Simulation summary

| compound | symmetry | system | method | remark | γ_surf [J/m^2] | lab value |
|---|---|---|---|---|---|---|
| rhombohedral C2SiV | R3m | (11-20)-oriented surface, thickness t = 7.7 Å | DFT-PBEsol | - | 2.31 | - |
| WC-type NNb | - | (11-20)-oriented surface, thickness t = 7.4 Å | DFT-PBE | - | 2.84 | - |
| rhombohedral GaInO4Zn | R3m | (11-20)-oriented surface, thickness t = 8.2 Å | DFT (LDA) | - | 1.31 | - |
| tetragonal SZr | P4/nmm | (001)-oriented surface, thickness t = 10.7 Å | DFT (LDA) | - | 0.53 | - |
| orthorhombic Ag2Mg | Cmcm | (001)-oriented surface, thickness t = 9.5 Å | DFT (r2SCAN) | doubtful: it includes the strain energy of another functional's geometry | 0.87 | - |
| tetragonal HfO4Si | P-421m | (100)-oriented surface, thickness t = 6.7 Å | PET-OMAD-S (machine-learned potential) | - | 0.86 | - |
| trigonal CGa2O | P3m1 | (11-20)-oriented surface, thickness t = 6.7 Å | DFT-PBE | - | 1.04 | - |
| beta-N4Si3 | - | (0001)-oriented surface, thickness t = 4.4 Å | PW91 | doubtful: it includes the strain energy of another functional's geometry | 2.86 | N4Si3 (phase not stated): mean surface energy 1.8 J/m² (powder, clean, not oxidised) |
| ZrSi2 | Cmcm | (110) surface, 3.6 Å film | DFT-PBE | doubtful: it includes the strain energy of another functional's geometry | 1.89 | - |
| tetragonal CO4Sn | I-4 | (100)-oriented surface, thickness t = 4.8 Å | MACE-MPA-0 (machine-learned potential) | - | 0.46 | - |
| rhombohedral ordered Ga0.5Al0.5P | R3m | (11-20)-oriented surface, thickness t = 3.9 Å | PET-OMat-S+D3(BJ) (machine-learned potential) | - | 0.91 | - |
| tetragonal CoFe2Ni | P4/mmm | (110)-oriented surface, thickness t = 4.1 Å | BLYP | doubtful: it includes the strain energy of another functional's geometry | 1.53 | - |